Simulation summary

At the r2SCAN level, TiSi3O8 (Pmmm) shows a Hill shear modulus of 182.1 GPa, an E_VRH of 449.7 GPa, a Poisson's ratio ν_H in the Hill approximation of 0.235, a polycrystalline longitudinal sound velocity of 11.14 km/s and an aggregate shear-wave velocity V_S of 6.556 km/s. At the SevenNet-l3i5+D3(BJ) (machine-learned potential) level, ordered Na1.5Li0.5Te (P-4m2) shows a Hill shear modulus of 8.88 GPa, an E_VRH of 22.95 GPa, an elastic stiffness c11 of 30.38 GPa, an elastic stiffness c12 of 13.03 GPa, an elastic stiffness c13 of 12.31 GPa and an elastic stiffness c33 of 30.17 GPa. According to MACE-MPA-0+D3(BJ) (machine-learned potential), Rb3NaAuICl2 (Pm) has a Hill shear modulus of 6.76 GPa, an E_VRH of 17.89 GPa, a Poisson's ratio ν_H in the Hill approximation of 0.322, a polycrystalline longitudinal sound velocity of 2.582 km/s, an aggregate shear-wave velocity V_S of 1.322 km/s and a Debye temperature (elastic) of 133.3 K. According to PET-MAD-S 1.6 (machine-learned potential), ZnCdGeSe4 (I-4) has a Hill shear modulus of 18.58 GPa, an E_VRH of 47.29 GPa, an ω_max(Γ) of the simulation cell of 270.0 cm-1, a Poisson's ratio ν_H in the Hill approximation of 0.273, a polycrystalline longitudinal sound velocity of 3.428 km/s and an aggregate shear-wave velocity V_S of 1.917 km/s. According to PET-MAD-S 1.6 (machine-learned potential), Sc3ZnAlIn (I4/mmm) has a Hill shear modulus of 35.86 GPa, an E_VRH of 92.40 GPa, an ω_max(Γ) of the simulation cell of 274.9 cm-1, an alloy formation enthalpy from the P4/mmm parent compounds Sc3ZnAl2 and Sc3ZnIn2 of 8.768 meV per atom, a Poisson's ratio ν_H in the Hill approximation of 0.288 and a polycrystalline longitudinal sound velocity of 5.063 km/s. At the MACE-MPA-0 (machine-learned potential) level, MoTi2Hf (Immm) shows a Hill shear modulus of 51.04 GPa, an E_VRH of 135.6 GPa, a Poisson's ratio ν_H in the Hill approximation of 0.328, a polycrystalline longitudinal sound velocity of 4.826 km/s, an aggregate shear-wave velocity V_S of 2.442 km/s and a Debye temperature (elastic) of 311.2 K. According to PBEsol, ordered Rb2Se0.5Te0.5 (R-3m) has a Hill shear modulus of 6.12 GPa, an E_VRH of 16.02 GPa, an elastic stiffness c11 of 21.46 GPa, an elastic stiffness c12 of 9.90 GPa and an elastic stiffness c13 of 10.23 GPa. According to MACE-MPA-0 (machine-learned potential), Al3NiIr2Ti3 (P-62m) has a Hill shear modulus of 69.34 GPa, an E_VRH of 179.7 GPa, an elastic stiffness c11 of 241.9 GPa, an elastic stiffness c12 of 104.9 GPa, an elastic stiffness c13 of 109.5 GPa and an elastic stiffness c33 of 196.4 GPa. According to MACE-MPA-0 (machine-learned potential), Al2CuPd (P4/mmm) has a Hill shear modulus of 35.36 GPa, an E_VRH of 97.85 GPa, an elastic stiffness c11 of 221.5 GPa, an elastic stiffness c12 of 63.54 GPa, an elastic stiffness c13 of 134.5 GPa and an elastic stiffness c33 of 153.1 GPa. At the PET-OMAD-S (machine-learned potential) level, SrBaN2Cl (P-1) shows a Hill shear modulus of 22.51 GPa, an E_VRH of 57.38 GPa, an ω_max(Γ) of the simulation cell of 1302 cm-1, an alloy formation enthalpy from the C2/c parent compounds Sr2N2Cl and Ba2N2Cl of 11.56 meV per atom, a Poisson's ratio ν_H in the Hill approximation of 0.274 and a polycrystalline longitudinal sound velocity of 3.979 km/s. According to PET-OMat-S (machine-learned potential), Ga4LaCa (Imm2) (remark: doubtful: it relaxed to a cell whose proportions differ from the given one's by over 8%) has a Hill shear modulus of 32.20 GPa, an E_VRH of 80.30 GPa, a Poisson's ratio ν_H in the Hill approximation of 0.247, a polycrystalline longitudinal sound velocity of 4.121 km/s, an aggregate shear-wave velocity V_S of 2.389 km/s and a Debye temperature (elastic) of 279.8 K. At the MACE-MPA-0 (machine-learned potential) level, WMo2H3 (Cmcm) shows a Hill shear modulus of 117.5 GPa, an E_VRH of 312.8 GPa, an ω_max(Γ) of the simulation cell of 1109 cm-1, an alloy formation enthalpy from the P63/mmc parent compounds WH and MoH of 9.316 meV per atom, a Poisson's ratio ν_H in the Hill approximation of 0.332 and a polycrystalline longitudinal sound velocity of 6.256 km/s. According to BEEF-vdW, PbIn3 (Pm-3m) has a Hill shear modulus of 7.53 GPa, an E_VRH of 20.88 GPa, an elastic stiffness c11 of 36.37 GPa, an elastic stiffness c12 of 27.68 GPa, an elastic stiffness c44 of 10.88 GPa and a Poisson's ratio ν_H in the Hill approximation of 0.386. At the PET-MAD-S 1.6 (machine-learned potential) level, Ga3BaSi (I4mm) shows a Hill shear modulus of 26.90 GPa, an E_VRH of 68.94 GPa, an elastic stiffness c11 of 71.16 GPa, an elastic stiffness c12 of 52.67 GPa, an elastic stiffness c13 of 33.68 GPa and an elastic stiffness c33 of 90.69 GPa. According to PET-OMat-S (machine-learned potential), ordered MgAgGaSe0.5S2.5 (P1) has a Hill shear modulus of 18.82 GPa, an E_VRH of 50.62 GPa, an ω_max(Γ) of the simulation cell of 371.3 cm-1, an alloy formation enthalpy from the Cm parent compounds MgAgGaSe3 and MgAgGaS3 of -5.049 meV per atom, a Poisson's ratio ν_H in the Hill approximation of 0.345 and a polycrystalline longitudinal sound velocity of 4.541 km/s. According to rigid-ion Morse (force field), NiZrO3 (R-3) has a Hill shear modulus of 64.80 GPa, an E_VRH of 171.5 GPa, an elastic stiffness c11 of 295.8 GPa, an elastic stiffness c12 of 129.1 GPa, an elastic stiffness c13 of 98.94 GPa and an elastic stiffness c33 of 229.2 GPa. According to PET-MAD-S 1.6 (machine-learned potential), Cu2LaB2C (I4/mmm) has a Hill shear modulus of 53.37 GPa, an E_VRH of 141.1 GPa, an elastic stiffness c11 of 208.1 GPa, an elastic stiffness c12 of 85.93 GPa, an elastic stiffness c13 of 109.8 GPa and an elastic stiffness c33 of 163.7 GPa. According to PET-MAD-S 1.6 (machine-learned potential), IrMo7 (Pm-3) has a Hill shear modulus of 98.76 GPa, an E_VRH of 257.0 GPa, an elastic stiffness c11 of 418.7 GPa, an elastic stiffness c12 of 113.7 GPa, an elastic stiffness c44 of 73.30 GPa and a Poisson's ratio ν_H in the Hill approximation of 0.301. At the PET-MAD-S 1.6 (machine-learned potential) level, Cu2BaSi (P6_3/mmc) shows a Hill shear modulus of 30.49 GPa, an E_VRH of 79.53 GPa, an elastic stiffness c11 of 156.1 GPa, an elastic stiffness c12 of 47.20 GPa, an elastic stiffness c13 of 33.27 GPa and an elastic stiffness c33 of 93.13 GPa. According to GFN1-xTB (tight binding), Al2GaPAs2 (I-4m2) has a Hill shear modulus of 32.37 GPa, an E_VRH of 83.26 GPa, an elastic stiffness c11 of 115.7 GPa, an elastic stiffness c12 of 30.09 GPa, an elastic stiffness c13 of 50.25 GPa and an elastic stiffness c33 of 91.37 GPa. At the PET-MAD-S 1.6 (machine-learned potential) level, SnHgNa2Cl6 (R3) shows a Hill shear modulus of 7.24 GPa, an E_VRH of 19.96 GPa, an elastic stiffness c11 of 37.34 GPa, an elastic stiffness c12 of 23.28 GPa, an elastic stiffness c13 of 22.24 GPa and an elastic stiffness c33 of 36.03 GPa. According to MACE-MPA-0 (machine-learned potential), gallium antimonate (GaSbO4) (P2/c) has a Hill shear modulus of 90.20 GPa, an E_VRH of 232.1 GPa, a Poisson's ratio ν_H in the Hill approximation of 0.286, a polycrystalline longitudinal sound velocity of 6.848 km/s, an aggregate shear-wave velocity V_S of 3.746 km/s and a Debye temperature (elastic) of 559.2 K. According to PET-OMat-S (machine-learned potential), Co2LaSrN2 (P-4m2) has a Hill shear modulus of 48.82 GPa, an E_VRH of 128.6 GPa, an elastic stiffness c11 of 285.6 GPa, an elastic stiffness c12 of 40.80 GPa, an elastic stiffness c13 of 62.45 GPa and an elastic stiffness c33 of 171.3 GPa. According to SevenNet-0+D3(BJ) (machine-learned potential), In2Ga2TeSe2S (Cm) has a Hill shear modulus of 11.24 GPa, an E_VRH of 29.34 GPa, an ω_max(Γ) of the simulation cell of 271.9 cm-1, an alloy formation enthalpy from the Cm parent compounds In4TeSe2S and Ga4TeSe2S of 9.379 meV per atom and a Poisson's ratio ν_H in the Hill approximation of 0.306. At the PBEsol level, Hg3MgS2Se2 (Cmm2) shows a Hill shear modulus of 14.60 GPa, an E_VRH of 40.17 GPa, a Poisson's ratio ν_H in the Hill approximation of 0.376, a polycrystalline longitudinal sound velocity of 3.309 km/s, an aggregate shear-wave velocity V_S of 1.477 km/s and a Debye temperature (elastic) of 166.8 K. At the Stillinger-Weber (force field) level, Cd2Hg2SSeTe2 (Amm2) shows a Hill shear modulus of 20.53 GPa, an E_VRH of 53.93 GPa, an ω_max(Γ) of the simulation cell of 340.1 cm-1, an alloy formation enthalpy from the Amm2 parent compounds Hg4SSeTe2 and Cd4SSeTe2 of -1.021 meV per atom, a Poisson's ratio ν_H in the Hill approximation of 0.314 and a polycrystalline longitudinal sound velocity of 3.315 km/s. At the PBEsol level, Ga2Al3P2Bi3 (R3m) shows a Hill shear modulus of 25.87 GPa, an E_VRH of 66.88 GPa, an elastic stiffness c11 of 91.07 GPa, an elastic stiffness c12 of 39.90 GPa, an elastic stiffness c13 of 28.73 GPa and an elastic stiffness c33 of 107.1 GPa. According to Stillinger-Weber (force field), ordered Hg0.25Zn0.75S0.75Te0.25 (P3m1) has a Hill shear modulus of 33.58 GPa, an E_VRH of 90.19 GPa, an elastic stiffness c11 of 161.9 GPa, an elastic stiffness c12 of 83.23 GPa, an elastic stiffness c13 of 63.82 GPa and an elastic stiffness c33 of 127.8 GPa. According to SevenNet-0 (machine-learned potential), ordered RbTa0.75Nb0.25O3 (Im-3m) has a Hill shear modulus of 115.6 GPa, an E_VRH of 286.1 GPa, an elastic stiffness c11 of 382.0 GPa, an elastic stiffness c12 of 81.37 GPa, an elastic stiffness c44 of 96.86 GPa and a Poisson's ratio ν_H in the Hill approximation of 0.237. According to LDA, LiNaSe (P4/nmm) has a Hill shear modulus of 22.46 GPa, an E_VRH of 55.68 GPa, an elastic stiffness c11 of 73.94 GPa, an elastic stiffness c12 of 9.22 GPa and an elastic stiffness c13 of 23.06 GPa. According to PET-OMAD-S+D3(BJ) (machine-learned potential), CdCuAgGeSeS3 (P1) has a Hill shear modulus of 18.66 GPa, an E_VRH of 51.50 GPa, an ω_max(Γ) of the simulation cell of 373.8 cm-1, an alloy formation enthalpy from the I-4 parent compounds AgCuCdGeSe4 and AgCuCdGeS4 of 1.330 meV per atom, a Poisson's ratio ν_H in the Hill approximation of 0.380 and a polycrystalline longitudinal sound velocity of 4.263 km/s. At the PET-OMat-S (machine-learned potential) level, ZnCoMn2 (P4mm) shows a Hill shear modulus of 66.78 GPa, an E_VRH of 161.8 GPa, an elastic stiffness c11 of 145.1 GPa, an elastic stiffness c12 of 72.84 GPa, an elastic stiffness c13 of 74.43 GPa and an elastic stiffness c33 of 113.6 GPa.